Calculated properties

When the elementary step CF3* + * → CF2* + F* on Rh(111) is calculated with rev-vdW-DF2, the r(C···F) of the scissile bond in the transition structure is 1.94 Å, the magnitude of the imaginary vibrational wavenumber at the saddle point, slab kept rigid is 244 cm-1, the net Bader charge of the adsorbate at the transition state is -0.51 e and the zero-point vibrational energy correction to the forward reaction barrier is -0.04 eV. We ran rev-vdW-DF2 on the reaction CF3C(O)O* → CF2C(O)O* + F* on Cu(111) and found that its r(C···F) of the scissile bond in the transition structure is 2.14 Å, its magnitude of the imaginary vibrational wavenumber at the saddle point, slab kept rigid is 218 cm-1, its net Bader charge of the adsorbate at the transition state is -1.12 e and its zero-point vibrational energy correction to the forward reaction barrier is -0.09 eV. When the reaction CFO* → CO* + F* on Ru(0001) is calculated with rev-vdW-DF2, the r(C···F) of the scissile bond in the transition structure is 1.46 Å, the magnitude of the imaginary vibrational wavenumber at the saddle point, slab kept rigid is 73 cm-1, the net Bader charge of the adsorbate at the transition state is -0.68 e and the zero-point vibrational energy correction to the forward reaction barrier is -0.04 eV.